Computed values

| Compound | Method | Remark | Standard deviation over sites of the reaction energy per H of filling the vacancy from H2 gas (charge 0 when empty and 0 when filled, Fermi level at the conduction band minimum) [eV] | Standard deviation over sites of the reaction energy per H of filling the vacancy from H2 gas (charge +2 when empty and 0 when filled, Fermi level at the conduction band minimum) [eV] |
|---|---|---|---|---|
| an O vacancy holding two H in amorphous In-Ga-Zn oxide (In:Ga:Zn = 2:3:1) | HISS | a learned potential made the glass; not checked against measurements | 0.20 | 0.45 |